Relaxed structures from a DFT study of As on Ga's site at the perfect screw dislocation in GaAs (F-43m)

They can include metastable forms and reference structures, such as a clean host or a free molecule. Learned potentials proposed many of the starting structures, and made any amorphous part.

The defect in the dipole's cell (As289Ga287, charge -2), relaxed in r2SCAN:
576
Lattice="21.2493 -19.6576 2.0034 20.655 19.6576 -2.0062 0 0 16.0337" pbc="T T T"
Ga 30.11 10.236 -0.96
As 13.843 9.353 -0.764
Ga 13.841 6.901 -0.688
As 27.776 9.477 -0.747
As 25.468 6.185 -0.559
Ga 16.159 10.182 -0.605
Ga 23.13 10.26 -0.566
As 16.157 12.633 -0.569
Ga 25.433 13.563 -0.589
As 18.516 6.12 -0.509
Ga 20.827 6.962 -0.489
As 20.817 9.417 -0.531
As 23.12 12.717 -0.505
Ga 18.464 13.476 -0.475
Ga 18.544 3.669 -0.365
As 18.44 15.927 -0.326
Ga 20.735 16.784 -0.291
Ga 40.712 0.393 0.03
As 20.648 19.232 -0.019
Ga 33.686 0.272 0.066
Ga 5.787 0.486 0.117
Ga 14.124 -2.954 0.38
As 5.686 2.926 0.386
Ga 28.053 -2.869 0.463
As 29.953 0.604 0.533
Ga 35.965 3.601 0.468
Ga 8.001 3.703 0.617
As 11.855 -3.88 0.695
As 33.667 2.736 0.674
As 8.01 6.168 0.725
As 30.415 -6.937 0.806
Ga 11.813 -6.296 0.778
Ga 31.293 6.945 0.922
Ga 10.331 6.953 1.05
As 10.338 9.411 0.963
As 31.292 9.409 0.993
As 9.462 -6.965 1.127
Ga 32.74 -6.15 1.139
As 32.73 -3.698 1.137
As 28.937 6.269 1.228
Ga 12.669 10.195 1.193
As 12.728 2.786 1.324
Ga 28.936 3.848 1.328
Ga 26.617 10.289 1.299
As 15.022 6.088 1.36
As 17.33 9.375 1.417
As 24.3 9.455 1.425
As 26.618 12.75 1.369
Ga 14.984 13.454 1.422
Ga 7.043 -2.765 1.531
Ga 15.034 3.633 1.512
As 21.994 6.154 1.525
Ga 17.337 6.922 1.47
Ga 24.306 6.998 1.454
Ga 19.642 10.216 1.473
As 19.632 12.669 1.522
Ga 21.938 13.514 1.523
As 4.743 -3.635 1.588
Ga 35.034 -2.927 1.574
As 26.655 2.908 1.585
As 10.712 -0.565 1.661
As 19.713 2.848 1.677
Ga 22.017 3.698 1.665
As 21.905 15.966 1.681
Ga 12.946 0.372 1.914
Ga 26.592 0.444 1.912
As 17.501 -0.455 2.018
As 34.943 -0.497 2.011
As 24.329 -0.403 1.975
Ga 2.27 0.438 2.011
Ga 19.795 0.4 1.963
Ga 37.235 0.351 2.042
As 6.959 -0.33 2.098
As 19.997 -16.813 2.308
Ga 22.297 -15.958 2.315
As 22.204 -3.693 2.277
Ga 17.573 -2.907 2.268
Ga 24.512 -2.845 2.315
As 22.278 -13.503 2.448
As 19.925 -6.99 2.438
Ga 22.237 -6.146 2.437
As 15.271 -3.753 2.401
As 37.163 2.8 2.417
Ga 4.527 3.733 2.408
Ga 17.619 -12.748 2.504
Ga 24.589 -12.664 2.515
As 17.62 -10.287 2.549
As 24.591 -10.207 2.54
Ga 19.933 -9.447 2.492
Ga 15.281 -6.208 2.54
As 15.307 -13.586 2.612
As 26.908 -6.911 2.587
As 29.267 -3.648 2.567
Ga 10.613 -2.912 2.615
Ga 26.904 -9.361 2.665
As 9.175 3.016 2.718
Ga 12.966 -9.482 2.769
As 12.97 -7.029 2.778
Ga 29.242 -6.103 2.755
Ga 32.492 3.643 2.781
As 32.471 6.11 2.866
Ga 31.594 -2.857 3.112
Ga 9.076 0.612 3.067
Ga 29.925 0.658 3.088
As 11.525 6.112 3.124
Ga 30.116 10.245 3.051
As 33.919 -7.015 3.174
Ga 8.292 -6.096 3.196
Ga 11.524 3.647 3.221
As 13.842 9.369 3.239
As 30.125 3.06 3.287
Ga 13.847 6.915 3.32
Ga 27.779 7.023 3.287
As 27.782 9.477 3.276
As 8.317 -3.625 3.367
Ga 16.159 10.189 3.403
Ga 23.124 10.254 3.444
As 16.154 12.64 3.437
Ga 25.427 13.554 3.413
As 18.507 6.11 3.499
As 25.468 6.186 3.452
Ga 20.82 6.955 3.52
As 20.812 9.411 3.477
As 23.116 12.71 3.502
Ga 18.462 13.481 3.534
As 36.22 -3.757 3.568
As 16.219 2.81 3.579
Ga 18.533 3.655 3.646
Ga 25.488 3.728 3.581
Ga 38.515 -2.911 3.698
Ga 3.545 -2.83 3.651
As 23.182 2.886 3.689
As 18.436 15.933 3.682
Ga 20.731 16.787 3.72
As 27.833 -0.341 3.907
As 38.458 -0.463 3.989
As 3.386 -0.392 3.994
As 20.953 -0.428 3.989
Ga 16.265 0.372 3.962
Ga 23.229 0.436 3.966
Ga 40.739 0.394 4.027
As 20.65 19.236 4.007
As 31.561 -0.662 4.128
As 13.937 -0.482 4.066
Ga 33.789 0.296 4.103
Ga 5.651 0.443 4.077
As 23.474 -16.771 4.295
Ga 18.81 -16.008 4.348
As 18.737 -3.73 4.286
Ga 21.038 -2.878 4.253
Ga 18.762 -6.185 4.437
As 25.712 -3.636 4.374
Ga 14.081 -2.927 4.388
Ga 28.038 -2.784 4.439
As 5.707 2.91 4.395
As 18.796 -13.548 4.487
As 25.761 -13.471 4.525
Ga 21.106 -12.702 4.463
As 21.104 -10.244 4.499
Ga 23.419 -9.4 4.529
As 16.453 -7.025 4.53
As 23.414 -6.943 4.466
Ga 25.732 -6.095 4.549
Ga 35.954 3.598 4.487
Ga 16.455 -9.481 4.571
Ga 14.142 -12.767 4.663
Ga 28.075 -12.645 4.691
As 14.144 -10.312 4.725
As 28.081 -10.195 4.692
As 11.747 -3.662 4.681
As 33.651 2.743 4.683
Ga 7.995 3.838 4.675
As 7.988 6.258 4.748
As 30.424 -6.953 4.822
Ga 11.761 -6.148 4.779
Ga 30.41 -9.404 4.916
Ga 31.287 6.936 4.939
As 10.343 9.417 4.973
As 31.289 9.401 5.001
As 9.454 -6.946 5.143
Ga 10.335 6.964 5.056
Ga 32.769 -6.215 5.163
As 32.769 -3.798 5.167
Ga 12.676 10.184 5.214
As 28.953 6.188 5.251
Ga 26.606 10.296 5.306
As 12.721 2.737 5.363
Ga 28.955 3.727 5.39
As 15.014 6.074 5.37
As 17.327 9.372 5.424
As 24.295 9.449 5.433
As 26.602 12.748 5.38
Ga 14.989 13.451 5.438
Ga 7.06 -2.805 5.507
Ga 15.03 3.611 5.531
As 21.99 6.154 5.533
Ga 17.331 6.915 5.479
Ga 24.302 6.991 5.465
Ga 19.641 10.216 5.481
As 19.634 12.671 5.529
Ga 21.943 13.519 5.53
As 4.747 -3.65 5.589
Ga 35.047 -2.935 5.58
As 26.641 2.918 5.597
Ga 9.039 0.56 5.674
As 19.712 2.848 5.683
Ga 22.017 3.699 5.674
As 21.913 15.975 5.687
Ga 19.779 0.398 5.942
Ga 26.698 0.47 5.897
As 17.497 -0.464 5.966
As 35.044 -0.505 6.025
As 6.831 -0.384 6.029
As 24.4 -0.385 5.99
Ga 37.301 0.342 6.039
Ga 12.853 0.332 6.13
Ga 2.28 0.439 6.057
As 20 -16.813 6.314
Ga 22.299 -15.963 6.32
As 22.207 -3.688 6.29
Ga 17.563 -2.912 6.264
Ga 24.514 -2.832 6.321
Ga 22.237 -6.143 6.447
As 15.264 -3.762 6.383
As 37.174 2.791 6.42
Ga 4.525 3.732 6.39
As 22.284 -13.506 6.455
Ga 17.615 -12.749 6.517
Ga 24.595 -12.661 6.524
As 24.592 -10.206 6.547
Ga 19.931 -9.446 6.504
As 19.925 -6.988 6.452
Ga 15.278 -6.216 6.536
As 15.304 -13.589 6.631
As 17.618 -10.287 6.563
As 26.914 -6.918 6.59
As 29.261 -3.622 6.559
As 9.169 2.875 6.65
Ga 12.961 -9.484 6.746
Ga 26.912 -9.374 6.667
As 12.961 -7.027 6.726
Ga 29.241 -6.08 6.751
Ga 10.612 -3.012 6.828
Ga 32.427 3.594 6.823
As 32.459 6.08 6.877
Ga 31.609 -2.88 7.107
As 10.697 -0.586 7.081
As 31.699 -0.47 7.074
As 11.509 6.108 7.128
Ga 30.109 10.237 7.058
As 33.931 -7.035 7.206
Ga 8.271 -6.104 7.215
Ga 11.48 3.647 7.197
As 30.105 2.861 7.338
Ga 13.84 6.901 7.329
Ga 27.774 7.031 7.267
As 13.841 9.354 7.254
As 27.776 9.478 7.272
As 8.274 -3.646 7.405
Ga 16.158 10.182 7.413
As 16.156 12.632 7.449
Ga 25.431 13.564 7.428
As 18.515 6.12 7.509
As 25.468 6.182 7.46
Ga 20.826 6.962 7.53
As 20.816 9.417 7.487
Ga 23.128 10.261 7.452
As 23.119 12.718 7.512
Ga 18.462 13.476 7.543
As 36.227 -3.761 7.581
As 16.245 2.814 7.595
Ga 25.493 3.723 7.611
Ga 38.518 -2.913 7.713
Ga 3.558 -2.822 7.655
As 23.181 2.886 7.698
Ga 18.545 3.668 7.655
As 18.439 15.928 7.694
Ga 20.733 16.785 7.727
As 27.774 -0.406 7.948
As 38.452 -0.467 8.019
As 3.484 -0.379 8.015
As 20.922 -0.424 7.991
Ga 16.432 0.379 7.968
Ga 23.215 0.433 7.951
Ga 40.723 0.394 8.044
As 20.645 19.233 8.003
As 14.189 -0.504 8.056
Ga 33.748 0.264 8.092
Ga 5.785 0.486 8.134
As 23.471 -16.768 8.307
As 18.724 -3.724 8.293
Ga 21.028 -2.873 8.258
Ga 18.813 -16.006 8.355
Ga 18.752 -6.18 8.445
As 25.69 -3.664 8.377
Ga 14.125 -2.954 8.398
Ga 28.007 -2.825 8.45
Ga 29.972 0.542 8.371
As 5.685 2.926 8.403
As 18.8 -13.548 8.493
As 25.763 -13.471 8.537
Ga 21.108 -12.704 8.467
As 21.105 -10.248 8.505
Ga 23.417 -9.407 8.537
As 16.44 -7.019 8.54
As 23.408 -6.954 8.473
Ga 35.961 3.598 8.485
Ga 16.444 -9.478 8.581
Ga 25.724 -6.114 8.552
Ga 8.001 3.703 8.633
Ga 14.123 -12.762 8.674
Ga 28.07 -12.626 8.734
As 14.124 -10.292 8.732
As 28.078 -10.18 8.716
As 11.856 -3.879 8.712
As 33.668 2.733 8.689
As 8.009 6.168 8.742
As 30.417 -6.945 8.823
Ga 11.814 -6.295 8.796
Ga 30.411 -9.399 8.925
Ga 31.292 6.949 8.938
As 10.338 9.409 8.982
As 31.294 9.412 9.011
As 9.462 -6.964 9.144
Ga 10.33 6.952 9.068
Ga 32.751 -6.189 9.161
As 32.763 -3.753 9.158
As 28.942 6.259 9.244
Ga 12.67 10.19 9.218
As 12.727 2.786 9.341
Ga 28.975 3.83 9.321
Ga 26.617 10.291 9.315
As 15.021 6.089 9.378
As 17.329 9.376 9.435
As 24.3 9.457 9.441
As 26.618 12.752 9.385
Ga 14.984 13.449 9.444
Ga 7.042 -2.764 9.549
Ga 15.033 3.634 9.53
As 21.995 6.154 9.543
Ga 17.336 6.922 9.487
Ga 24.308 6.999 9.469
Ga 19.641 10.216 9.49
As 19.631 12.67 9.54
Ga 21.937 13.515 9.541
As 4.741 -3.634 9.605
Ga 35.051 -2.941 9.589
As 26.679 2.899 9.596
As 10.712 -0.565 9.677
As 19.715 2.848 9.697
Ga 22.02 3.697 9.685
As 21.903 15.967 9.7
Ga 12.946 0.372 9.932
Ga 26.622 0.423 9.909
As 17.507 -0.454 10.041
As 34.993 -0.512 10.026
As 24.343 -0.398 9.996
Ga 2.267 0.438 10.031
Ga 19.802 0.401 9.991
As 6.958 -0.329 10.116
Ga 37.266 0.351 10.057
As 20 -16.812 10.323
Ga 22.298 -15.956 10.331
As 22.201 -3.694 10.294
Ga 17.575 -2.906 10.288
Ga 24.508 -2.84 10.325
As 15.273 -3.752 10.42
As 37.169 2.8 10.43
Ga 4.527 3.734 10.425
As 22.279 -13.502 10.465
Ga 17.62 -12.749 10.521
Ga 24.59 -12.662 10.532
Ga 19.932 -9.447 10.509
As 19.924 -6.99 10.455
Ga 22.235 -6.146 10.452
As 15.31 -13.587 10.629
As 17.62 -10.288 10.566
As 24.591 -10.206 10.556
As 26.911 -6.908 10.599
Ga 15.282 -6.207 10.558
As 29.268 -3.629 10.551
Ga 10.613 -2.91 10.631
Ga 26.905 -9.358 10.681
As 9.174 3.016 10.735
Ga 12.968 -9.479 10.787
As 12.972 -7.027 10.796
Ga 29.241 -6.08 10.758
Ga 30.06 0.626 10.819
Ga 32.49 3.649 10.795
As 32.479 6.115 10.879
Ga 31.617 -2.859 11.092
Ga 9.075 0.612 11.084
As 11.524 6.112 11.141
Ga 30.117 10.247 11.067
As 33.92 -7.023 11.207
Ga 8.292 -6.095 11.212
Ga 11.523 3.647 11.238
As 30.146 3.017 11.282
Ga 13.847 6.915 11.34
Ga 27.785 7.024 11.294
As 13.842 9.368 11.263
As 27.784 9.479 11.291
As 8.317 -3.624 11.384
Ga 16.159 10.189 11.423
Ga 25.428 13.555 11.43
As 18.507 6.111 11.516
As 25.473 6.189 11.465
Ga 20.82 6.956 11.535
As 20.812 9.412 11.494
Ga 23.125 10.254 11.46
As 16.154 12.639 11.459
As 23.117 12.71 11.518
As 36.22 -3.763 11.594
As 16.219 2.81 11.596
Ga 25.501 3.73 11.573
Ga 18.461 13.48 11.553
Ga 38.512 -2.912 11.719
Ga 3.543 -2.83 11.669
As 23.195 2.887 11.706
Ga 18.532 3.656 11.663
As 18.433 15.933 11.704
Ga 20.728 16.787 11.739
As 27.942 -0.316 11.881
As 38.451 -0.465 12.023
As 3.385 -0.391 12.013
As 20.978 -0.423 12.018
Ga 16.264 0.372 11.98
Ga 23.264 0.436 11.991
As 20.647 19.235 12.03
As 31.587 -0.687 12.087
As 13.936 -0.481 12.084
Ga 33.79 0.269 12.081
Ga 5.65 0.443 12.094
Ga 40.734 0.393 12.054
As 23.474 -16.77 12.312
As 18.744 -3.727 12.306
Ga 21.046 -2.874 12.271
Ga 18.813 -16.006 12.363
As 25.721 -3.631 12.378
Ga 14.081 -2.926 12.405
Ga 28.04 -2.749 12.417
As 5.707 2.911 12.412
As 18.799 -13.546 12.503
As 25.761 -13.47 12.542
Ga 21.108 -12.699 12.48
As 21.106 -10.241 12.515
Ga 23.421 -9.396 12.545
As 16.457 -7.021 12.548
As 23.418 -6.939 12.48
Ga 18.766 -6.181 12.454
Ga 35.958 3.599 12.499
Ga 16.459 -9.477 12.588
Ga 25.737 -6.088 12.559
Ga 14.146 -12.762 12.677
Ga 28.075 -12.643 12.708
As 14.149 -10.308 12.741
As 28.081 -10.192 12.708
As 11.747 -3.66 12.698
As 33.663 2.727 12.68
Ga 7.994 3.839 12.692
As 30.421 -6.945 12.831
Ga 11.762 -6.146 12.796
As 7.988 6.26 12.765
Ga 30.408 -9.397 12.93
Ga 31.291 6.938 12.946
As 10.342 9.421 12.988
As 31.291 9.403 13.017
Ga 10.334 6.967 13.072
As 9.455 -6.944 13.16
Ga 32.762 -6.203 13.189
As 32.757 -3.782 13.188
Ga 12.673 10.191 13.236
Ga 28.969 3.724 13.34
As 28.959 6.19 13.263
Ga 26.607 10.296 13.32
As 12.72 2.737 13.379
As 15.015 6.073 13.388
As 17.329 9.371 13.441
As 24.296 9.449 13.449
As 26.602 12.747 13.396
Ga 7.06 -2.805 13.523
Ga 15.029 3.61 13.548
As 21.99 6.155 13.548
Ga 17.332 6.915 13.496
Ga 24.303 6.991 13.475
Ga 19.642 10.215 13.498
As 19.636 12.67 13.546
Ga 14.985 13.453 13.457
Ga 21.944 13.519 13.547
As 4.747 -3.65 13.606
Ga 35.036 -2.94 13.602
As 26.654 2.941 13.602
Ga 9.039 0.561 13.691
As 19.714 2.848 13.698
Ga 22.02 3.701 13.683
As 21.915 15.974 13.703
Ga 26.787 0.501 13.838
As 17.5 -0.463 13.982
As 35.004 -0.507 14.045
As 6.831 -0.384 14.045
As 24.475 -0.375 14.02
Ga 19.783 0.399 13.957
Ga 12.85 0.333 14.146
Ga 37.272 0.342 14.071
Ga 2.278 0.439 14.077
As 19.999 -16.813 14.331
Ga 22.298 -15.962 14.337
As 22.224 -3.679 14.308
Ga 17.566 -2.911 14.281
Ga 24.537 -2.825 14.33
As 15.265 -3.761 14.4
As 37.171 2.793 14.438
Ga 4.526 3.732 14.407
As 22.285 -13.504 14.472
Ga 17.618 -12.746 14.533
Ga 24.596 -12.658 14.541
Ga 19.935 -9.441 14.521
As 19.932 -6.983 14.469
Ga 22.246 -6.136 14.463
As 15.307 -13.587 14.646
As 17.622 -10.284 14.58
As 24.594 -10.203 14.563
As 26.917 -6.911 14.603
Ga 15.28 -6.215 14.553
As 29.251 -3.616 14.556
Ga 26.914 -9.369 14.683
As 12.962 -7.026 14.743
As 9.169 2.875 14.666
Ga 12.963 -9.482 14.761
Ga 29.244 -6.077 14.763
Ga 10.611 -3.011 14.844
Ga 32.467 3.586 14.812
As 32.453 6.075 14.889
As 31.568 -0.353 15.009
Ga 31.571 -2.825 15.099
As 10.695 -0.585 15.099
As 11.509 6.109 15.143
As 33.924 -7.025 15.229
Ga 8.271 -6.104 15.232
Ga 11.479 3.648 15.213
Ga 27.773 7.03 15.274
As 8.274 -3.647 15.422
As 30.096 2.914 15.369
As 36.217 -3.758 15.605
As 16.244 2.813 15.61
Ga 25.489 3.728 15.616
Ga 38.51 -2.913 15.734
Ga 3.56 -2.823 15.672
As 23.18 2.888 15.71
As 38.434 -0.467 16.042
As 3.487 -0.38 16.031
As 20.933 -0.421 16.001
As 27.797 -0.416 16.005
Ga 16.428 0.378 15.981
Ga 23.23 0.436 15.953
As 14.186 -0.504 16.07
As 23.471 -16.767 16.325
As 18.729 -3.722 16.309
Ga 21.035 -2.871 16.272
Ga 18.813 -16.006 16.372
As 25.709 -3.648 16.399
As 18.801 -13.547 16.51
Ga 21.109 -12.702 16.484
As 21.108 -10.245 16.522
As 23.417 -6.945 16.491
Ga 18.755 -6.179 16.461
As 25.763 -13.47 16.554
Ga 16.445 -9.478 16.597
Ga 23.422 -9.402 16.553
As 16.442 -7.018 16.557
Ga 25.736 -6.107 16.569
Ga 14.123 -12.764 16.688
As 14.123 -10.293 16.748
As 28.079 -10.177 16.733
Ga 28.071 -12.624 16.751
Ga 30.413 -9.395 16.94
